DFT results

Q: What does r²SCAN give for polar orthorhombic (Pca21) ZrO2 with Ca on 3.12% of the cation sites and compensating vacancies on 1.56% of the O sites ((001) film at +2% biaxial strain, one quasi-random Zr31CaO63 cell, single domain, axis 1 the long one and 3 along the polarization as counted from fluorite) (remark: not checked against measurements)?
A: The elastic constant C11 is 211 GPa, the elastic constant C22 is 342 GPa, the elastic constant C33 is 340 GPa, the elastic constant C23 is 105 GPa, the elastic constant C13 is 61 GPa and the elastic constant C12 is 59 GPa.

Q: What does r²SCAN give for wurtzite AlN with 8.33% La on the cation sublattice ((0001) film at 0% biaxial strain, one quasi-random Al44La4N48 cell, single domain) (remark: not checked against measurements)?
A: The elastic constant C11 is 336 GPa, the elastic constant C12 is 134 GPa, the elastic constant C13 is 106 GPa, the elastic constant C33 is 336 GPa and the elastic constant C44 is 98 GPa.